| Formula | Case | Theory | Remark | Aluminum-27 A-tensor principal value closest to zero [MHz] | Principal ²⁷Al hyperfine coupling of second-largest magnitude [MHz] | Largest-magnitude principal component of A(²⁷Al) [MHz] |
|---|---|---|---|---|---|---|
| corundum (Al<sub>2</sub>O<sub>3</sub>) | silicon dopant on an aluminum site complexed with a magnesium dopant on an aluminum site, charge +1, spin 1/2, about C1 symmetry, nucleus: Al with 6 O at 1.83 to 1.98 Å, 1.87 Å from the atom with the most spin | DFT-HSE06 | the isotropic part lacks core polarization | -22.0 | -24.6 | -25.1 |